DFT results

* anatase (TiO₂), (101) slab, 7.0 Å thick: hybrid DFT (HSE06) electron affinity 4.23 eV; vs experimental value: TiO2 (anatase, I41/amd): electron affinity = 4.2 eV
* Cu₂GeS₂Te(100) (space group Imm2), 7.8 Å thick: HLE16 calculated smallest direct gap 0.880 eV
* YRe₄Si₂(001) (space group P4₂/mnm), 4.1 Å thick: DFT-PBEsol work function 4.40 eV
* BaAl₂Se₂Te₂ (space group Cccm), P_Se, substitution level 1/8: DFT-PBEsol (remark: doubtful: the moment doesn't fit the electron count, so bands are partly filled on this k-mesh) net spin moment of the cell 0.854 μB, largest spin moment on one atom 0.190 μB
* Tl₂CdSnCl₆ (space group R3), In_Sn, substitution level 1/4: DFT (LDA) calculated widest gap near the Fermi level 1.145 eV, calculated gap between filled and empty levels 0.000 eV
* Bi3PS3 (space group P21/m), Sb substituting for S (site 2 of 3), 1 in 12: DFT (r2SCAN) (remark: doubtful: the cells may differ in a second way, such as a distortion that only some of them made, so their differences needn't come from the stated change) lattice constant a 8.282 Å, lattice constant b 4.064 Å, lattice constant c 11.57 Å, mean distance from the doped site to its 3 nearest neighbours 3.013 Å, change in volume per atom 1.287 %
* Ta2Mn3Ge (space group R-3m), neutral Ge vacancy, 24-atom cell: WC density of states within about 0.4 eV of the Fermi level 1.114 states/eV per atom, spin polarisation near the Fermi level 35.61 %, net spin moment of the cell 12.09 μB, largest spin moment on one atom 1.322 μB
* BaPd2Ga (space group R-3m): DFT (r2SCAN) volume 23.6 Å³ per atom